We ran LAK on r2SCAN geometries on an O atom (bonded to 3 In and 1 Zn; 3.04 Å from the defect) at an O vacancy holding two H (charge 0; as two H on metals; the missing O was bonded to 2 In and 2 Zn; nearest metals Zn at 2.0 Å, In at 2.1 Å, Zn at 2.5 Å, In at 2.7 Å and In at 3.4 Å) in non-crystalline In-Zn oxide of metal composition In:Zn = 1:1 (remark: such values missed their lab check; a learned potential made the glass; the structure isn't a minimum in HSE06) and found that its ¹⁷O quadrupole coupling constant (C_Q) is -1.90 MHz.
When the Al$_\text{C}$-Al$_\text{C}$ complex in cubic diamond (carbon) (in its lowest form at each charge) is calculated with HSE06, the change in defect formation energy at -1.5% volumetric strain under hydrostatic deformation, charge state 0 is 721 meV, the change in defect formation energy at +1.5% volumetric strain under hydrostatic deformation, charge state 0 is -709 meV, the strain-induced change in formation energy of the defect in charge state 0, most favourable orientation, (001) biaxial strain of -2% is 1676 meV, the strain-induced change in formation energy of the defect in charge state 0, most favourable orientation, (001) biaxial strain of +2% is -1681 meV, the formation energy at -1% strain under [110] uniaxial stress relative to the unstrained crystal, charge state 0, energetically most favourable orientation is 264 meV and the formation energy at +1% strain under [110] uniaxial stress relative to the unstrained crystal, charge state 0, energetically most favourable orientation is -558 meV.
We ran r2SCAN on Be on Si's site next to F on C's site in 4H-SiC (P63mc) (in its lowest form at each charge) (remark: not checked against measurements) and found that its lowest of the three principal elastic dipole components, charge +1, Fermi level pinned to the VBM (positive = lattice dilation) is 0.6 eV, its P$_2$ (principal elastic dipole components ordered P$_1$ ≤ P$_2$ ≤ P$_3$, positive = expansive), q = +1, E$_F$ = E$_{VBM}$ is 0.8 eV and its highest principal component of the elastic dipole tensor, P$_{max}$ (charge state +1, Fermi level at the valence band maximum, positive for expansion of the host) is 5.4 eV.
When N on O's site near the interface of SiO2 on Si(001) (1.3 Å into the amorphous SiO2 from interface 2, at a site bonded to 2 Si) is calculated with HSE06 (remark: one site in one model; one charge is only metastable; includes a wider rearrangement of the stack; this method missed its lab check; includes rebonding), the vertical CTL (+1 → 0) referenced to the Si VBM is 1.03 eV, the E$_{rel}$ (q: +1 → 0, after the vertical transition) is 1.39 eV and the mass-weighted displacement ΔQ between charge states +1 and 0 is 20.0 amu^½ Å.
We ran LAK on r2SCAN geometries on a Ga atom (bonded to 4 O; 3.49 Å from the defect) at an O vacancy with two H 2.2 and 4.7 Å away (charge +2; as one H on metal and a hydroxyl; the missing O was bonded to 2 In, 1 Ga and 1 Zn; the metals nearest to the vacant site are Zn at 2.0 Å, Ga at 2.1 Å, In at 2.5 Å, In at 2.9 Å and Ga at 3.2 Å) in amorphous 1:2:1 indium-gallium-zinc oxide (remark: such values missed their lab check; a learned potential made the glass) and found that its ⁷¹Ga C_Q is 12.9 MHz.
When HfO$_2$ (polar orthorhombic, No. 29) doped with Sr and W on 3.12% and 3.12% of the cation sites respectively (stress-free, one quasi-random Hf30SrWO64 cell, uniform polarization reversal with the polar and spacer layers swapping roles) is calculated with r2SCAN (remark: not checked against measurements), the energy of the polarization-reversed state with respect to the starting state, for a fixed dopant arrangement is 1.4 meV per formula unit and the c-axis spontaneous polarization, half the polarization change on switching is 50.6 μC/cm².
When a shorted capacitor of wurtzite Al0.75Y0.25N (0001) between Hf(0001) electrodes (8 cation planes thick, ordered alloy with zigzag chains of the rarer cation, hcp Hf strained to fit the film, single domain) is calculated with PBEsol on r2SCAN+rVV10 geometries (remark: not checked against measurements; the electrode is strained by up to 5.0%; an interface reacted; a band edge may be pinned at the Fermi level), the out-of-plane electric field E$_z$ inside the film (negative if antiparallel to P) is 3.0 MV/cm.
We ran r2SCAN on HSE06 geometries on B on N's site next to O on N's site in h-BN (P63/mmc) (at the measured lattice, charge 0, spin 1/2, about C1 symmetry, nucleus: N with 3 B at 1.44 to 1.45 Å, 3.27 Å from the atom with the most spin, the lower in isotropic coupling's size of 2 such) and found that its C$_Q$(¹⁴N) is -0.06 MHz and its Voronoi atomic spin population ρ is 0.017 electrons.
We ran PBEsol ΔSCF on r2SCAN+rVV10 geometries on a Hf atom (bonded to 12 C) of intact adsorbed HfCp2Me2 on hydroxylated monoclinic HfO2(-111), with 2.3 terminal OH and 2.3 bridging OH per nm² (coverage 0.76 per nm²) (remark: not checked against measurements; less sure for a transition metal in a compound) and found that its core-level Hf 4f7/2 binding-energy shift (relative to Hf bonded to 12 C in gaseous HfCp2Me2) is -0.02 eV.
We ran r2SCAN+rVV10 on a single Ga atom adsorbed on the Cl-passivated Si(100)-2×1 surface with one Cl per dimer atom (remark: may depend on the cell and k-mesh) and found that its shortest distance to an Cl atom at the most stable adsorption site is 2.90 Å, its adatom height at the lowest-energy site, relative to the outermost atom of the clean surface is -0.88 Å, its Bader charge at the most stable site is 0.70 e and its adatom local spin magnetic moment, magnitude, by Hirshfeld analysis at the energetically most favourable site is 0.00 Bohr magnetons.
We ran PW6B95-D3(BJ)//ωB97X-D3(BJ) on the protonolysis reaction SiH3N(CH3)2(g) + (CH3)2NNH2(g) → SiH3NHN(CH3)2(g) + HN(CH3)2(g) (remark: the same calculation in ωB97M-V missed its lab check on activation energies) and found that its H(TS) − H(separated reactants) at 298 K on the singlet (S = 0) surface is 94.4 kJ/mol.
When the gas-phase reaction of Ir(CH$_2$CHCH$_2$)(CO)$_2$ with HI giving the oxidative-addition product IrH(CH$_2$CHCH$_2$)I(CO)$_2$ is calculated with ωB97M-V//ωB97X-D3(BJ) (remark: this method missed its lab check on activation energies), the H(TS) − H(separated reactants) at 298 K on the singlet (S = 0) surface is -13.6 kJ/mol.
When an Al vacancy near the interface of pseudomorphic Al$_{0.5}$Ga$_{0.5}$N on GaN(0001) (6.0 Å into the Al0.5Ga0.5N from interface 2, the N face, (000-1), of GaN against Al0.5Ga0.5N, at a site bonded to 4 N) is calculated with r2SCAN (remark: one site in one model; one charge is only metastable; a broken-symmetry spin state; the same calculation in HSE06 missed its lab check), the thermodynamic charge transition level ε(+1/0) referenced to the GaN valence band maximum is -0.16 eV.
We ran harmonic transition-state theory on optB88-vdW//rev-vdW-DF2 on the reaction RhCl3* → RhCl2* + Cl* on Si-terminated MnP-type RhSi(011) (axes b < a < c) precovered with 8.2 I per nm² (1.58 nm² surface supercell) (remark: the same calculation in rev-vdW-DF2 missed its lab check on clean surfaces' barriers; the layer rearranges into a higher form than its reference, and a lower one may exist; the saddle has no imaginary mode on a rigid slab; may be too fast, as any rise to the separated fragments isn't counted) and found that its log10 of the forward rate constant in s⁻¹ at 200 °C is 5.7, its log10 of the forward rate constant in s⁻¹ at 300 °C is 7.0 and its log10 of the forward rate constant in s⁻¹ at 400 °C is 7.8.
We ran rev-vdW-DF2 on an ordered monolayer of the phosphonic acid C4H11O3P (R-PO(OH)2 → RPO3H* + H*, R = butyl, H* on a surface anion) on bare RuO$_2$(110) surface (5.1 molecules per nm², 2 per cell) (remark: not checked against measurements; r2SCAN+rVV10's magnetism here may be an artefact; not every molecule is bonded to the surface; a proton has passed between the heads, so the equation gives their average form; without spin, though the layer may be magnetic) and found that its grafting energy per molecule from the vapour onto the ungrafted surface (favourable when negative) is -2.67 eV and its SAM formation energy per area vs the unfunctionalized surface and gas-phase precursor (favorable when negative) is -13.6 eV/nm².
We ran optB86b-vdW on 5-layer WS$_2$ with AbA BcB AbA CaC AbA stacking (sites lettered from the bottom, anions in capitals) (remark: not checked against measurements; this method probably binds layers somewhat too strongly) and found that its interlayer binding energy per interface is 25.10 meV/Å^2.
We ran r2SCAN on an O atom (bonded to 1 In and 2 Zn; 3.18 Å from the defect) at an O vacancy (charge +2; the missing O was bonded to 1 In and 2 Ga; nearest metals Ga at 1.8 Å, In at 2.4 Å, Ga at 2.7 Å, Ga at 3.2 Å and In at 3.6 Å) in amorphous In-Ga-Zn oxide (In:Ga:Zn = 1:1:2) (remark: such values missed their lab check; a learned potential made the glass) and found that its ¹⁷O quadrupole coupling constant (C_Q) is -3.87 MHz and its EFG asymmetry parameter η is 0.56.
We ran HSE06 on r2SCAN geometries on an O atom (bonded to 4 Zn; 3.27 Å from the defect) at an O vacancy (charge +2; the missing O was bonded to 2 In and 2 Zn; nearest metals Zn at 2.1 Å, Zn at 2.5 Å, In at 2.5 Å, Zn at 2.9 Å and In at 2.9 Å) in non-crystalline In-Zn oxide of metal composition In:Zn = 1:3 (remark: such values missed their lab check; a learned potential made the glass; includes a lasting rearrangement of the glass) and found that its ¹⁷O quadrupole coupling constant (C_Q) is 2.66 MHz.
We ran r2SCAN+rVV10 on the etch step *TiBr3 + HBr(g) → *TiBr3-Br + H (on 1 O), where Br is shared with Ti (HBr splitting its H-Br bond; once the site has reacted with 3 HBr) on pristine anatase TiO$_2$(001) (1.28 nm² cell) (remark: not checked against measurements; a higher saddle may lie on the way; the saddle covers only a later part of the step; the surface is metastable, as it has a lower form) and found that its activation energy barrier, intermediate as reference is 1.10 eV and its saddle-point energy relative to the separated reactants is 0.03 eV.
When Fe (elemental iron) (Im-3m) (in shear on (110) along [001], other stresses relaxed) is calculated with r2SCAN (remark: functionals differ widely for this metal), the true shear stress at a shear strain of 21% is 14.8 GPa.
We ran r2SCAN ΔSCF on an N atom (bonded to 1 N at 1.40 Å and 3 Ti at 2.01 to 2.07 Å; 2.6 Å from the defect's centre; in the electrode's outer plane) at interstitial O (0.3 Å into the electrode from the electrode's outer plane) in a stack of monoclinic HfO2(010) between TiN(001) electrodes with 7.5 more O per nm² (remark: atoms' shifts narrowly missed their lab check; one small model of the interface; includes a wider rearrangement of the stack; atoms move off their sites) and found that its N 1s binding energy shift with respect to the same atom without the defect is 1.50 eV.
When an ordered monolayer of C6H6O (R-OH → RO* + H*, R = phenyl, H* on a surface anion) on adsorbate-free monoclinic WO$_3$(001) surface (3.69 molecules per nm², 2 per cell) is calculated with rev-vdW-DF2 (remark: this kind of calculation missed its lab check; such changes were mostly too negative; protons moved, so the layer isn't quite the equation's product), the surface-dipole contribution to the work function change on coating (vacuum-level step, no band bending) is -1.29 eV.
When N on O's site next to Zn on Sn's site in rutile SnO2 (P42/mnm) (charge 0, spin 1/2, about C1 symmetry, nucleus: Zn with 5 O at 1.92 to 2.22 Å, part of the defect, 2.46 Å from the atom with the most spin) is calculated with PBEsol on HSE06 geometries, the C$_Q$(⁶⁷Zn) is 16.7 MHz and the Voronoi atomic spin population ρ is 0.026 electrons.
We ran RPBE//r2SCAN+rVV10 on the ligand transfer F* + SiCl(CH3)3 → Cl* + SiF(CH3)3, which hands Cl to a top Si atom (originally bonded to 3 N and 1 F) on β-Si$_3$N$_4$(0001) at a coverage of 6.0 F nm⁻² plus 6.0 NH nm⁻² (1.50 nm² cell) (remark: r2SCAN+rVV10 missed its lab check on barriers) and found that its forward activation barrier starting from the adsorbed reactant is 3.02 eV, its saddle-point energy relative to the separated reactants is 3.25 eV, its E$_{TS}$ − E$_{products}$(ads) is 2.62 eV and its overall activation energy with desorption included, taken as the largest climb from any state to a later one is 3.25 eV.